Calculated properties

compound & space group & system & functional & theoretical E$_g$ [eV] & experiment \\
\hline
C & R$\bar{3}$m & under uniaxial strain of +1% in the [11$\bar{2}$0] direction & r²SCAN+rVV10 & 0.00 & unstrained C (phase not stated): band gap = 5.48 eV (0 K, indirect) \\
ordered In$_{0.625}$Ga$_{0.375}$Se & P3m1 & +2.4% [0001]/[1$\bar{1}$00] shear strain & HSE06@PBE & 1.01 & - \\
BeO & P4$_2$/mnm & - & GW (G₀W₀@PBE) & 9.96 & BeO (P63mc): band gap = 10.6 eV \\
Fe$_3$Pt & P4/mmm & cell parameters taken from MnFe$_3$ & GGA-PBE & 0.00 & - \\